Relaxed structures from a DFT study of Si on P's site at the P core of the perfect 60° dislocation in InP (F-43m)

They can include metastable forms and reference structures, such as a clean host or a free molecule. Learned potentials proposed many of the starting structures, and made any amorphous part.

The defect in the dipole's cell (In288P287Si, net moment 1 μB), relaxed in r2SCAN:
576
Lattice="19.6787 -20.5315 -0.9592 23.5939 20.5315 0.4259 0 0 16.707" pbc="T T T"
P 25.751 -0.471 -0.321
P 23.925 -3.844 -0.036
In 19.039 -2.975 -0.031
In 26.337 -2.988 -0.035
P 21.706 -7.254 0.137
In 24.111 -6.404 0.108
P 16.692 -3.875 0.079
P 31.572 -3.56 0.103
P 21.524 -17.533 0.201
In 23.985 -16.661 0.208
P 24.14 -14.089 0.224
In 26.58 -13.241 0.238
P 26.639 -10.654 0.203
In 21.776 -9.816 0.205
In 29.073 -9.788 0.231
P 29.086 -7.176 0.152
In 16.894 -6.42 0.216
In 31.515 -6.215 0.203
P 11.279 -0.904 0.237
In 16.817 -16.689 0.258
P 16.955 -14.135 0.325
In 19.349 -13.244 0.256
P 19.377 -10.685 0.258
In 12.035 -3.372 0.346
In 14.62 -9.869 0.385
P 14.544 -7.338 0.398
In 34.203 -2.89 0.409
P 12.24 -10.73 0.517
In 9.821 -6.811 0.559
P 9.772 -4.352 0.649
P 42.141 -0.469 0.572
In 37.478 0.431 0.606
P 7.383 -7.396 0.729
P 35.004 -0.416 0.688
P 38.009 2.95 0.758
In 5.351 -2.938 0.908
In 33.45 4.055 0.931
In 35.86 7.286 0.877
P 33.441 6.56 0.989
P 5.912 -0.413 1.106
In 1.323 0.466 1.097
P 31.091 3.173 1.062
In 30.994 10.629 1.083
P 9.158 2.979 1.179
In 28.65 7.326 1.165
P 28.597 9.844 1.19
In 8.337 0.501 1.256
In 11.748 3.648 1.345
P 11.764 6.283 1.29
P 26.299 6.41 1.301
In 14.185 7.224 1.345
P 14.205 9.838 1.272
P 21.485 9.813 1.342
In 16.644 10.678 1.333
In 23.883 10.693 1.301
P 23.949 13.248 1.334
P 16.724 13.261 1.33
In 26.343 14.152 1.28
In 26.439 3.869 1.359
P 19.114 6.393 1.395
In 21.519 7.253 1.374
In 19.172 14.094 1.363
P 19.4 16.655 1.427
P 26.536 16.701 1.373
In 21.86 17.545 1.426
P 16.855 2.961 1.48
P 24.098 2.955 1.479
In 19.264 3.83 1.493
P 14.899 -0.525 1.667
P 29.314 -0.418 1.73
In 17.266 0.413 1.693
In 24.517 0.425 1.733
P 22.152 -0.462 1.755
In 22.655 -2.988 2.028
In 31.422 0.853 2.026
P 20.272 -3.849 2.071
P 27.673 -3.797 2.088
In 15.466 -3.016 2.145
In 30.116 -2.891 2.131
P 25.369 -7.235 2.208
In 20.481 -6.401 2.22
In 27.792 -6.373 2.225
P 17.945 -17.575 2.338
In 20.365 -16.663 2.297
P 20.528 -14.102 2.339
In 22.945 -13.231 2.314
P 22.991 -10.663 2.295
P 30.276 -10.694 2.336
In 25.41 -9.81 2.286
P 18.102 -7.275 2.301
P 32.729 -7.146 2.315
Si 10.201 -0.882 2.319
In 15.81 -13.248 2.424
In 18.187 -9.825 2.35
P 15.809 -10.71 2.46
In 13.344 -6.509 2.499
In 35.204 -6.381 2.457
P 13.185 -3.983 2.506
P 35.391 -3.804 2.505
In 11.047 -9.933 2.631
In 37.912 -2.993 2.562
P 10.999 -7.427 2.692
In 8.888 -3.132 2.685
P 38.569 -0.488 2.689
In 41.024 0.428 2.668
In 6.309 -6.416 2.827
In 34.051 0.677 2.817
P 6.469 -3.886 2.928
In 36.955 3.91 2.86
P 34.56 3.158 2.999
P 37.017 6.436 2.95
In 32.258 7.361 3.095
P 2.439 -0.427 3.186
In 29.915 4.039 3.163
P 29.866 6.546 3.241
P 32.214 9.871 3.161
In 4.917 0.452 3.269
P 5.496 2.994 3.253
In 8.001 3.839 3.303
P 8.102 6.421 3.3
In 27.451 10.732 3.292
In 13.005 10.764 3.345
P 27.502 13.27 3.345
P 15.463 6.406 3.449
In 10.563 7.224 3.362
In 25.115 7.284 3.394
P 17.867 9.827 3.427
P 25.072 9.833 3.381
In 20.288 10.675 3.431
P 20.366 13.238 3.448
In 22.784 14.115 3.432
P 13.155 2.914 3.459
P 27.641 3.009 3.454
In 15.578 3.828 3.536
P 22.735 6.4 3.466
In 17.887 7.255 3.475
P 23.01 16.67 3.506
In 25.432 17.59 3.48
P 20.515 2.973 3.601
In 22.895 3.846 3.556
In 13.677 0.382 3.707
P 18.542 -0.448 3.82
In 20.917 0.432 3.811
In 28.071 0.5 3.78
P 25.753 -0.468 3.856
P 23.925 -3.841 4.14
In 19.041 -2.97 4.137
In 26.338 -2.985 4.142
P 16.696 -3.877 4.238
P 11.411 -0.643 4.175
P 21.707 -7.253 4.313
P 29.087 -7.173 4.332
In 24.112 -6.402 4.285
P 31.571 -3.558 4.281
P 21.528 -17.534 4.379
In 16.816 -16.688 4.435
In 23.989 -16.655 4.377
P 24.143 -14.085 4.403
In 19.349 -13.242 4.432
In 26.584 -13.237 4.427
P 19.379 -10.684 4.434
P 26.641 -10.652 4.385
In 21.778 -9.815 4.382
In 29.075 -9.785 4.414
In 16.898 -6.421 4.388
In 31.515 -6.213 4.382
P 16.956 -14.134 4.501
In 14.624 -9.864 4.559
P 14.548 -7.335 4.568
In 12.019 -3.098 4.622
In 34.203 -2.889 4.587
P 12.247 -10.729 4.698
In 9.803 -6.559 4.776
P 42.143 -0.466 4.752
In 37.477 0.432 4.784
P 7.404 -7.323 4.911
P 9.729 -4.059 4.883
P 35.002 -0.415 4.866
P 38.009 2.951 4.935
In 5.396 -2.919 5.028
In 9.023 0.357 5.131
In 33.45 4.058 5.109
In 35.86 7.288 5.054
P 6.228 -0.498 5.222
P 31.091 3.176 5.24
P 33.442 6.562 5.168
In 1.325 0.462 5.28
In 28.662 7.355 5.342
In 31.017 10.693 5.26
P 9.311 2.954 5.357
P 14.218 9.865 5.45
P 28.621 9.878 5.369
In 26.356 14.148 5.445
In 11.824 3.718 5.514
In 26.446 3.882 5.537
P 11.799 6.337 5.465
P 26.312 6.426 5.478
In 14.211 7.26 5.523
P 21.49 9.82 5.519
In 16.656 10.695 5.511
In 23.889 10.696 5.476
P 23.959 13.249 5.508
P 16.731 13.274 5.508
In 19.179 14.101 5.541
P 26.58 16.69 5.53
P 19.121 6.406 5.574
In 21.525 7.261 5.553
P 19.406 16.66 5.605
In 21.867 17.547 5.604
P 16.867 2.979 5.657
P 24.105 2.964 5.658
In 19.274 3.844 5.672
P 14.972 -0.514 5.814
P 22.157 -0.454 5.936
P 29.312 -0.416 5.909
In 17.312 0.439 5.885
In 24.522 0.433 5.911
P 20.272 -3.843 6.243
In 22.655 -2.982 6.203
In 31.419 0.857 6.208
P 27.672 -3.795 6.266
In 15.499 -3.009 6.314
In 30.115 -2.889 6.309
P 25.369 -7.233 6.386
In 20.482 -6.396 6.394
In 27.791 -6.371 6.404
P 17.946 -17.575 6.512
In 20.366 -16.66 6.469
P 20.528 -14.1 6.515
In 22.944 -13.23 6.49
P 22.991 -10.662 6.472
P 30.276 -10.699 6.517
In 18.189 -9.822 6.526
In 25.41 -9.808 6.466
P 18.104 -7.273 6.475
P 32.728 -7.146 6.494
In 15.81 -13.245 6.598
P 15.812 -10.707 6.634
In 35.203 -6.381 6.635
In 13.354 -6.491 6.661
P 13.216 -3.966 6.667
P 35.391 -3.805 6.682
In 37.911 -2.994 6.738
In 11.042 -9.895 6.786
P 10.998 -7.383 6.838
In 41.023 0.427 6.845
P 38.569 -0.489 6.865
In 6.289 -6.425 7.022
In 8.767 -3.109 7.046
In 34.05 0.678 6.995
In 36.955 3.912 7.036
P 6.376 -3.893 7.13
P 37.018 6.437 7.125
P 34.56 3.158 7.175
P 2.513 -0.437 7.328
In 5.036 0.414 7.286
In 29.916 4.048 7.34
In 32.26 7.376 7.269
P 32.216 9.888 7.334
P 5.517 2.972 7.399
In 8.023 3.784 7.433
P 29.869 6.556 7.417
P 9.586 -0.684 7.46
P 8.114 6.383 7.465
In 10.566 7.216 7.54
In 27.45 10.731 7.472
In 13.004 10.764 7.525
P 27.487 13.267 7.529
P 13.15 2.871 7.619
P 27.643 3.015 7.632
P 15.459 6.391 7.625
P 22.737 6.402 7.644
In 25.116 7.286 7.572
P 17.866 9.824 7.604
P 25.072 9.834 7.558
In 20.288 10.674 7.609
P 20.371 13.238 7.624
In 22.79 14.117 7.603
In 25.464 17.59 7.626
In 15.563 3.805 7.717
In 22.896 3.849 7.735
In 17.881 7.249 7.654
P 23.032 16.671 7.674
In 13.591 0.298 7.774
P 20.517 2.976 7.781
P 25.75 -0.463 8.038
P 18.556 -0.445 8.012
In 20.927 0.436 7.999
In 28.07 0.505 7.959
P 23.924 -3.836 8.317
In 19.05 -2.969 8.317
In 26.337 -2.981 8.319
P 16.707 -3.875 8.418
P 21.534 -17.539 8.544
In 23.998 -16.676 8.524
P 21.706 -7.248 8.489
P 29.086 -7.178 8.51
In 24.11 -6.396 8.461
P 31.571 -3.561 8.458
In 16.817 -16.689 8.607
P 24.145 -14.101 8.57
In 26.588 -13.26 8.585
In 19.348 -13.24 8.606
P 19.379 -10.681 8.61
P 26.642 -10.667 8.557
In 21.776 -9.81 8.556
In 29.073 -9.792 8.592
In 16.902 -6.418 8.564
In 31.513 -6.216 8.56
P 11.446 -0.676 8.64
P 16.958 -14.136 8.672
In 14.623 -9.859 8.729
P 14.549 -7.329 8.733
In 12.065 -3.125 8.79
In 34.201 -2.891 8.764
P 12.241 -10.712 8.854
P 42.164 -0.471 8.915
In 9.816 -6.612 8.956
P 35.001 -0.417 9.041
In 37.474 0.428 8.958
P 7.405 -7.333 9.093
P 9.785 -4.123 9.094
P 38.011 2.946 9.107
In 5.364 -2.937 9.245
In 35.858 7.302 9.221
In 33.451 4.062 9.284
P 33.442 6.568 9.339
In 1.359 0.455 9.412
P 31.093 3.178 9.414
In 31.015 10.684 9.44
P 6.063 -0.451 9.459
In 8.584 0.4 9.511
In 28.66 7.351 9.52
P 28.618 9.873 9.548
P 9.224 2.912 9.556
P 11.774 6.27 9.638
P 14.207 9.838 9.626
In 26.347 14.153 9.629
In 11.794 3.625 9.676
In 26.443 3.88 9.715
P 26.31 6.424 9.657
In 14.187 7.223 9.695
In 21.52 7.257 9.73
P 21.487 9.816 9.696
In 16.645 10.68 9.686
In 23.886 10.695 9.653
P 23.953 13.25 9.687
P 16.726 13.262 9.684
In 19.175 14.095 9.714
P 26.548 16.7 9.72
P 16.857 2.967 9.837
P 24.102 2.963 9.837
In 19.263 3.835 9.85
P 19.116 6.398 9.751
P 19.409 16.656 9.777
In 21.872 17.545 9.766
P 14.932 -0.536 9.957
P 22.151 -0.455 10.127
P 29.314 -0.415 10.084
In 17.273 0.421 10.056
In 24.517 0.432 10.095
P 20.275 -3.843 10.425
P 27.672 -3.795 10.442
In 22.657 -2.982 10.384
In 31.422 0.857 10.38
In 15.499 -3.007 10.493
In 30.115 -2.889 10.486
In 20.366 -16.663 10.634
P 22.988 -10.663 10.643
In 25.406 -9.807 10.63
P 25.367 -7.232 10.559
In 20.484 -6.397 10.573
In 27.79 -6.372 10.579
P 17.946 -17.577 10.685
P 20.526 -14.102 10.687
In 22.942 -13.232 10.653
P 30.274 -10.72 10.692
In 18.191 -9.822 10.702
P 18.106 -7.272 10.653
P 32.727 -7.157 10.67
In 15.814 -13.252 10.77
P 15.816 -10.715 10.798
In 13.36 -6.513 10.839
In 35.201 -6.388 10.81
P 13.228 -3.995 10.848
P 35.392 -3.81 10.857
In 37.913 -2.996 10.91
In 11.047 -9.922 10.962
P 11.008 -7.415 11.021
P 38.571 -0.491 11.036
In 41.027 0.425 11.003
In 6.282 -6.442 11.201
In 8.773 -3.174 11.222
In 34.051 0.677 11.169
In 36.958 3.907 11.205
P 6.371 -3.908 11.322
P 34.562 3.157 11.347
P 37.02 6.431 11.285
In 32.259 7.366 11.445
P 2.453 -0.43 11.519
In 4.926 0.459 11.538
In 29.915 4.042 11.516
P 32.216 9.877 11.511
P 9.536 -0.738 11.642
P 5.482 2.992 11.59
In 7.989 3.794 11.636
P 8.102 6.383 11.646
P 29.868 6.55 11.594
In 27.443 10.724 11.649
In 10.564 7.189 11.713
In 25.109 7.28 11.749
P 25.065 9.828 11.736
In 13 10.749 11.7
P 27.478 13.261 11.707
P 13.128 2.844 11.798
P 27.643 3.01 11.808
P 15.445 6.375 11.801
P 22.73 6.395 11.821
In 17.869 7.237 11.829
P 17.858 9.812 11.78
In 20.279 10.667 11.785
P 20.361 13.231 11.801
In 22.778 14.112 11.782
In 25.428 17.588 11.817
In 13.553 0.268 11.921
In 15.543 3.79 11.89
In 22.887 3.841 11.913
P 23.006 16.667 11.854
P 20.505 2.969 11.959
In 28.072 0.501 12.135
P 18.511 -0.451 12.198
P 25.754 -0.467 12.213
In 20.892 0.428 12.181
P 23.924 -3.841 12.496
In 19.046 -2.97 12.495
In 26.337 -2.985 12.497
In 24.11 -6.403 12.638
P 16.704 -3.874 12.6
P 31.572 -3.563 12.633
P 21.516 -17.533 12.723
In 23.969 -16.646 12.712
P 24.134 -14.079 12.746
P 26.636 -10.648 12.727
In 21.776 -9.817 12.733
P 21.705 -7.254 12.667
P 29.086 -7.18 12.683
In 16.905 -6.419 12.743
In 31.514 -6.218 12.733
In 16.819 -16.69 12.784
In 19.349 -13.244 12.783
In 26.574 -13.231 12.753
P 19.376 -10.684 12.788
In 29.074 -9.793 12.762
P 11.407 -0.672 12.821
P 16.955 -14.135 12.853
In 14.635 -9.89 12.9
P 14.567 -7.364 12.897
In 12.052 -3.126 12.941
In 34.204 -2.891 12.938
P 12.256 -10.755 13.015
In 9.818 -6.646 13.13
P 42.132 -0.47 13.093
In 37.481 0.432 13.132
P 35.006 -0.417 13.216
P 7.402 -7.348 13.269
P 9.791 -4.157 13.273
P 38.01 2.952 13.285
In 5.338 -2.939 13.426
In 35.865 7.266 13.39
In 33.449 4.051 13.458
P 33.442 6.554 13.514
P 6.024 -0.453 13.647
In 1.306 0.466 13.6
P 31.092 3.167 13.588
In 31.013 10.669 13.617
In 8.564 0.355 13.704
P 9.197 2.88 13.74
In 28.657 7.343 13.696
P 28.614 9.866 13.724
P 11.766 6.246 13.82
P 26.307 6.418 13.832
P 14.202 9.825 13.804
In 23.876 10.688 13.829
In 26.337 14.146 13.807
In 11.764 3.593 13.853
In 26.442 3.875 13.89
P 19.103 6.384 13.927
In 14.178 7.208 13.873
In 21.509 7.247 13.906
P 21.478 9.807 13.872
In 16.64 10.671 13.864
P 23.943 13.244 13.863
P 16.722 13.255 13.861
In 19.17 14.09 13.893
P 26.528 16.695 13.897
P 16.831 2.951 14.014
P 24.1 2.958 14.011
In 19.244 3.819 14.028
P 19.399 16.652 13.956
In 21.858 17.542 13.951
P 14.826 -0.542 14.198
In 17.202 0.399 14.244
P 22.15 -0.462 14.292
P 29.314 -0.42 14.26
In 24.516 0.427 14.266
P 20.269 -3.847 14.604
P 27.673 -3.798 14.618
In 22.653 -2.988 14.561
In 31.424 0.848 14.558
P 25.367 -7.235 14.737
In 15.503 -3.002 14.676
In 30.116 -2.893 14.661
In 20.364 -16.663 14.824
In 22.943 -13.232 14.842
P 22.989 -10.664 14.824
In 25.407 -9.809 14.813
P 18.101 -7.274 14.835
P 32.727 -7.154 14.845
In 20.481 -6.4 14.751
In 27.791 -6.374 14.754
P 17.944 -17.575 14.866
P 20.526 -14.102 14.868
P 30.274 -10.711 14.865
In 18.186 -9.824 14.882
In 15.81 -13.25 14.954
P 15.809 -10.711 14.992
In 13.373 -6.571 14.996
In 35.201 -6.386 14.986
P 13.253 -4.053 14.96
P 35.39 -3.808 15.034
In 11.058 -9.992 15.12
In 37.91 -2.994 15.09
P 11.032 -7.496 15.158
P 38.568 -0.489 15.217
In 41.023 0.427 15.195
In 34.055 0.676 15.346
In 6.27 -6.468 15.377
In 8.732 -3.25 15.388
In 36.956 3.91 15.389
P 6.328 -3.934 15.495
P 34.561 3.157 15.527
P 37.016 6.436 15.477
In 32.254 7.347 15.619
P 2.412 -0.426 15.691
In 4.863 0.488 15.697
In 29.914 4.031 15.69
P 32.213 9.855 15.684
P 5.465 3.011 15.761
In 7.962 3.845 15.788
P 8.091 6.423 15.806
P 29.862 6.537 15.769
In 27.435 10.714 15.823
P 9.331 -0.79 15.893
In 10.559 7.2 15.883
In 25.107 7.275 15.923
P 25.057 9.822 15.91
In 13.001 10.754 15.874
P 27.465 13.249 15.883
P 13.089 2.83 16.006
P 27.64 3.004 15.983
P 15.435 6.36 15.981
P 22.728 6.391 15.995
In 17.862 7.227 16.007
P 17.854 9.805 15.957
In 20.276 10.662 15.962
P 20.359 13.227 15.979
In 22.776 14.109 15.961
P 23.002 16.665 16.034
In 25.424 17.586 16.001
P 20.507 2.965 16.13
In 15.531 3.771 16.076
In 22.888 3.838 16.086
P 18.524 -0.457 16.349
In 13.537 0.287 16.256
In 20.901 0.425 16.343
In 28.07 0.496 16.31
